With DFT-LDA, we obtain for In2Ga2AlP5 in R3m a hole mass (harmonic mean over directions) of 0.206 m_e.